Calculated properties

| formula | system | functional | remark | result |
|---|---|---|---|---|
| monoclinic ZrO₂ (P21/c), 6.25% Si on cation sites, with adjacent dopant planes stacked along the polar phase's c axis | Zr₃₀Si₂O₆₄ supercell, zero stress | r2SCAN+rVV10 | the monoclinic phase is strongly distorted | effective coordination number of Si 4.0; mean bond length of Si 1.665 Å; effective coordination number of Zr 6.4; mean bond length of Zr 2.130 Å; effective coordination number of O 3.1; mean bond length of O 2.078 Å |
| amorphous HfO₂ film surface with an areal OH density of 6.7/nm² | reaction O-H* + Hf(MeCp)2Me2 → O-Hf(MeCp)2Me* + CH4 (Hf(MeCp)2Me2 = dimethylbis(methylcyclopentadienyl)hafnium) at a full inhibitor layer of acetic acid (bound by AcOH + OH* → C2H3O2* + H2O; 6.7 per nm²), less one molecule per cell,, 1.19 nm² supercell | r2SCAN+rVV10 | not checked against measurements; a surface atom is drawn up, over an unknown barrier; one patch of a glass that a learned potential made | reaction energy (from the separated reactants to the adsorbed products) -1.72 eV; reaction energy (from the separated reactants to the separated products) -1.61 eV |
| borophosphosilicate glass with a 3:2:14 molar ratio of boron to phosphorus to silicon (model composition Si₂₈B₆P₄O₇₅) | reaction P-O + H2O → P-OH + H-O of one molecule with one P-O bond, at a representative 1.56 Å P–O bond, attacked P coordinated by 4 O, leaving O by 1 P and 1 Si, P–O–Si angle 147° | r2SCAN+rVV10 | barely checked against measurements; the glass is a bond-switching model; other bonds change too; probably about 0.2 eV too low, to judge by coupled cluster on molecules; the highest of 2 saddles; the H passes by way of another atom; includes the molecule's move from another atom, where it may react more easily; a higher saddle may lie on the way | activation barrier (from the molecule's lowest state beside the bond) 1.76 eV |
| Ti_6 on clean MgO(100) | unreacted adsorbed state | rev-vdW-DF2 | the same calculation in r2SCAN+rVV10 missed its lab check | energy of the heaped or upright form less the flat-lying form -1.19 eV |
| the first intermediate in the aqueous cleavage of the Si-N bond of Si(NH2)3-NHBH2 (a cluster model of SiBN) by H3PO4 | 3 further explicit waters, etchant at 1 mol/L, associative path; at this point: adduct | ωB97M-V/SMD//B3LYP-D4 | - | Si-N Wiberg bond order (bond to the leaving group) 0.69; intrinsic atomic orbital charge on the central Si 1.76 e; intrinsic atomic orbital charge on the leaving N -0.94 e; Si-O Wiberg bond order (new bond) 0.66 |
| amorphous mixed oxide of indium, gallium and zinc in the atomic proportions 1:1:2 | O atom (bonded to 4 Zn; 3.33 Å from the defect) at an O vacancy holding one H (charge -1; as H on metal; the missing O was bonded to 1 Ga and 2 Zn; nearest metals Zn at 1.6 Å, Zn at 1.9 Å, Ga at 2.0 Å, Zn at 2.9 Å and Ga at 3.3 Å) | LAK on r2SCAN geometries | such values missed their lab check; a learned potential made the glass; it may ionize in a larger cell; metals trap two of the electrons, and in HSE06 such forms are almost never as stable as charge +1 | quadrupole coupling C_Q of ¹⁷O 1.07 MHz |
| rutile-type TiO₂ with 1 substitutional Ba on the Ti sublattice and 1 vacancy on the O sublattice per 8-formula-unit cell | most stable configuration found, cell and ions fully relaxed, Cm symmetry, ideal rutile axes (a ≤ b) | PBEsol on r2SCAN+rVV10 geometries | not checked against measurements; the rutile cell is partly reconstructed | mean Born effective charge of Ti along a 5.00 e; mean Born effective charge of Ti along b 5.00 e; mean Born effective charge of Ti along c 5.69 e; mean Born effective charge of Ba along a 2.84 e; mean Born effective charge of Ba along b 2.84 e; mean Born effective charge of Ba along c 2.88 e |
| Heusler AlZrNi₂ | (111) surface orientation, [101̄] transport direction, no grain boundaries, purely diffuse surface scattering | RPBE + a Boltzmann size-effect model | not checked against measurements; its bulk resistivity comes from a calculation that missed its lab check; the lattice has imaginary phonons at 295 K in one or more functionals | square-wire resistivity at 295 K (5 nm wide) 82.4 μΩ cm; square-wire resistivity at 295 K (10 nm wide) 70.4 μΩ cm; square-wire resistivity at 295 K (20 nm wide) 64.7 μΩ cm |
| the gas-phase dissociative ionization e⁻ + HNO3 → HONO⁺ + O + 2 e⁻ | parent molecule: nitric acid | ωB97M-V//ωB97X-D3(BJ) | - | thermochemical threshold energy at 0 K 13.96 eV |
| LaLuO₃ perovskite | P21/m phase, (001) film, biaxial strain of -1%, a ≤ b in pseudocubic notation | PBEsol | not checked against measurements | lattice constant a 4.096 Å; lattice constant b 4.096 Å; lattice constant c 4.174 Å; volume per formula unit 70.01 Å³; mean bond angle at the anions that join octahedra 142.3 degrees; largest deviation of a cell angle from 90° 1.7 degrees |
| α-BeO | arsenic on the beryllium site | HSE06 | - | distance from the As atom to its nearest neighbour, O (charge +3) 1.68 Å; displacement of the As atom from the lattice site (charge +3) 0.03 Å; distance from the As atom to its nearest neighbour, O (charge +1) 1.86 Å; displacement of the As atom from the lattice site (charge +1) 0.12 Å; distance from the As atom to its nearest neighbour, O (charge 0) 1.95 Å; displacement of the As atom from the lattice site (charge 0) 0.32 Å |
| the reaction C2H5* + O* → CH3CH* + OH* on Mo(321) | - | harmonic transition-state theory on r2SCAN+rVV10//rev-vdW-DF2 | the same calculation in rev-vdW-DF2 missed its lab check on barriers | log10 of the forward rate constant in s⁻¹ (200 °C, per site at unit coverages) -0.9; log10 of the forward rate constant in s⁻¹ (300 °C, per site at unit coverages) 1.4; log10 of the forward rate constant in s⁻¹ (400 °C, per site at unit coverages) 3.0; log10 of the backward rate constant in s⁻¹ (300 °C, per site at unit coverages) 7.4 |
| wurtzite GaN with oxygen substituted on 12.5% of anion sites and a compensating cation-vacancy concentration of 4.17% of cation sites | fully relaxed Ga₄₆N₄₂O₆ supercell, single-domain | PBEsol | not checked against measurements | piezoelectric constant e33 0.77 C/m²; piezoelectric constant e31 -0.43 C/m²; piezoelectric constant e15 -0.30 C/m²; piezoelectric constant e31,f of a clamped film -0.62 C/m² |
| reaction Ru(EtCp)(dmpd)* → Ru(CH3C(CH)CHC(CH2)CH3)(EtCp)* + H* on Ru(0001) precovered with 7.5 O per nm² | 1.59 nm² cell, dmpd: 2,4-dimethylpentadienyl | harmonic transition-state theory on r2SCAN+rVV10//rev-vdW-DF2 | the same calculation in rev-vdW-DF2 missed its lab check on clean surfaces' barriers; may be too fast, as any rise to the separated fragments isn't counted | log10 of the forward rate constant in s⁻¹ (200 °C) 9.8; log10 of the forward rate constant in s⁻¹ (300 °C) 10.4; log10 of the forward rate constant in s⁻¹ (400 °C) 10.8 |
| amorphous InGaZnO4 | O atom (neighbours Ga at 1.87 Å (which has 4 O), In at 2.07 Å (5 O), In at 2.13 Å (4 O); 3.26 Å from the defect) at an O vacancy (charge 0; the missing O was bonded to 2 In and 1 Ga; nearest metals In at 1.9 Å, In at 1.9 Å, Ga at 3.0 Å, In at 3.1 Å and Ga at 3.5 Å) | r2SCAN | not checked against measurements; a learned potential made the glass; with the core hole its sign may differ | initial-state O 1s binding-energy shift (relative to its element's mean in the defect-free film) -0.28 eV; initial-state O 1s binding-energy shift (relative to the same atom without the defect) -0.97 eV |
| 2×1-reconstructed Si(100) with both atoms of each dimer terminated by one H apiece | reaction Si-H* + SnCl4 → Si-Cl* + SnHCl3, 1.18 nm² supercell | r2SCAN+rVV10 | - | length of the new Si-Cl bond in the product 2.08 Å |
| interstitial Sn in a-SiN:H with 20 at.% H | charge state 0, averaged over cells | DD-PBE0 on r2SCAN geometries | not checked against measurements; the glass is a bond-switching model; a lower path may be missing; the guest binds to a flaw of the glass in some cells | barrier to migrate 10 Å from its lowest site 3.10 eV |
| the gas-phase dissociative ionization e⁻ + InMeF2 → InF2 + CH3⁺ + 2 e⁻ | - | ωB97M-V//ωB97X-D3(BJ) | not checked against measurements | thermochemical threshold energy at 0 K 12.49 eV |
| gaseous SiCl2(NMe2)2 | name: dichlorobis(dimethylamino)silane | ωB97M-V without VV10//ωB97X-D3(BJ) | not checked against measurements | mean static electronic polarizability 17.5 Å³ |
| the gas-phase reaction MoO(OiPr)4 → MoO(OH)(OiPr)3 + propene | - | PBE0-D3(BJ) | not checked against measurements | activation enthalpy at 298 K (one step) 218.7 kJ/mol; activation entropy at 298 K and 1 bar (one step) 19 J/(mol K) |
| amorphous In-Ga oxide (In:Ga = 1:1) | In atom (neighbours O at 2.04, 2.07 and 2.20 Å; nearest metal Ga at 3.03 Å; 1.58 Å from the defect) with the most spin in its sphere at an O vacancy holding one H (charge 0; as H on metal; the missing O was bonded to 1 In and 2 Ga; nearest metals In at 1.6 Å, Ga at 2.0 Å, Ga at 2.7 Å, Ga at 3.5 Å and In at 3.7 Å) | HSE06 on r2SCAN geometries | not checked against measurements; a learned potential made the glass; this method's Ga and In couplings were 30 to 70% too small in two measured radicals; the isotropic part lacks core polarization; this form is never the stable one in HSE06 | isotropic ¹¹⁵In hyperfine coupling 5046 MHz; principal ¹¹⁵In hyperfine value (smallest in size) 4928 MHz; principal ¹¹⁵In hyperfine value (middle in size) 4929 MHz; principal ¹¹⁵In hyperfine value (largest in size) 5281 MHz |
| Mn-doped m-Hf₀.₅Zr₀.₅O₂ (P21/c), 3.12 cat% Mn, with 1.56% compensating O vacancies | stress-free, Zr₁₆Hf₁₅MnO₆₃ SQS supercell, one configuration | r2SCAN+rVV10 | - | effective coordination number of Mn 5.7; mean bond length of Mn 2.167 Å; effective coordination number of Hf 6.7; mean bond length of Hf 2.124 Å; effective coordination number of Zr 6.6; mean bond length of Zr 2.137 Å |
| the gas-phase reaction Ti(OMe)3(OEt) → Ti(OMe)2(OEt) + OMe | - | PBE0-D3(BJ) | not checked against measurements | bond dissociation enthalpy at 298 K 371.4 kJ/mol; reaction entropy at 298 K and 1 bar 186 J/(mol K) |
| bare W(110) surface | reaction Al(iBu)3 → Al(iBu)2* + iBu* (Al(iBu)3 = triisobutylaluminium), 1.48 nm² supercell | r2SCAN+rVV10 | - | Al-C distance at the transition state (a bond that the reaction breaks) 2.49 Å; lower bound on the transition state's imaginary frequency 62 cm-1 |
| elementary step SiN(CH₃)₂* + H* → HN(CH₃)₂* + Si* on CoSi(100) with mixed Co/Si termination | - | harmonic transition-state theory on RPBE//rev-vdW-DF2 | the saddle is only one stage's, and another may be higher; DFT didn't follow the whole path | log10 of the forward rate constant in s⁻¹ (200 °C, per site at unit coverages) 7.5; log10 of the forward rate constant in s⁻¹ (300 °C, per site at unit coverages) 8.6; log10 of the forward rate constant in s⁻¹ (400 °C, per site at unit coverages) 9.4; log10 of the backward rate constant in s⁻¹ (300 °C, per site at unit coverages) 4.8 |
| thin melt-quenched SiC film on hcp Ru(112̄0) | surface cell of 80 Å², layer of 45 atoms/nm², ensemble average over 2 samples | r2SCAN | a learned potential made the layer | mean Ru-C bond length between added atoms and the substrate 2.21 Å; mean Ru-Si bond length between added atoms and the substrate 2.51 Å |
| SiI₂OCH(CH₂N(CH₃)₂)(CH₃)* → SiI₂* + dmap* on the Ni/Si-terminated NiSi(111) surface | dmap: 1-dimethylamino-2-propoxide | rev-vdW-DF2 | not checked against measurements; the surface itself rearranges; a bond is so stretched that an adsorbate may be little more than its pieces | reaction energy (each species adsorbed separately) -0.44 eV |
| gas-phase dissociative ionization e⁻ + MgMe(OH) → Mg(OH)⁺ + CH3 + 2 e⁻ | - | r2SCAN-D4//ωB97X-D3(BJ) | not checked against measurements | thermochemical threshold energy at 0 K 9.93 eV |
| gaseous In(NEtMe)3 | name: tris(ethylmethylamido)indium | binary-encounter-Bethe (BEB) theory on Hartree-Fock orbitals with an ωB97M-V threshold | not checked against measurements | peak total electron-impact ionization cross section 34.8 Å²; electron energy at the peak of the ionization cross section 77 eV |
| amorphous In-Ga-Zn oxide (In:Ga:Zn = 1:1:4) | O atom (bonded to 1 In, 1 Ga and 1 Zn; 3.34 Å from the defect) at an O vacancy holding one H (charge -1; as H on metal; the missing O was bonded to 1 In and 2 Zn; nearest metals Zn at 1.9 Å, Zn at 1.9 Å, In at 2.5 Å, Zn at 3.0 Å and Ga at 3.1 Å) | r2SCAN | not checked against measurements; a learned potential made the glass; metals trap two of the electrons, and in HSE06 such forms are almost never as stable as charge +1; includes a lasting rearrangement of the glass; without the cell's charged background, about 0.2 eV higher per unit of positive charge; with the core hole its sign may differ | initial-state O 1s binding-energy shift (relative to its element's mean in the defect-free film) 0.18 eV; initial-state O 1s binding-energy shift (relative to the same atom without the defect) 0.07 eV |
| bare TiN(100) surface | Mo(C6H6)2 adsorbed on a full inhibitor layer of acetic acid (bound by AcOH → C2H3O2* + ½ H2; 5.6 per nm²), 1.78 nm² surface unit cell, gas-phase pressure of 10 Pa | transition-state theory on optB88-vdW//r2SCAN+rVV10 | not checked against measurements; a structure isn't fully relaxed; with estimated vibrations | log10 of the equilibrium fractional coverage by the intact molecule, ignoring reactions (250 °C) -6.8 |
| BaF₂ surface with (111) orientation | reaction Ba* + F* + HI(g) → BaI* + HF(g) at a top Ba atom (originally bonded to 7 F), 1.48 nm² surface cell | rev-vdW-DF2//r2SCAN+rVV10 | not checked against measurements | reaction energy of the ligand's uptake -0.24 eV |